With DFT-HSE06, we obtain for C migration by the interstitial mechanism in rhombohedral LaAlO3 (R-3c) (path: the lowest for long-range travel, charge -2) (remark: rough, as the host's stress is far from linear; a rival form or path lies close; not checked against measurements) a lowest principal value of the migration dipole tensor, P_saddle − ⟨P_ground⟩ with the ground state averaged over its orientations (positive when it dilates the lattice) of -3.5 eV, a ΔP_2 (ΔP_1 ≤ ΔP_2 ≤ ΔP_3), principal values of the saddle-point elastic dipole minus the orientation-averaged ground-state dipole, positive = expansive of 4.7 eV and a maximum eigenvalue of the elastic dipole difference P_saddle − ⟨P_gs⟩, with ⟨ ⟩ the average over orientations (positive = expansive) of 16.2 eV.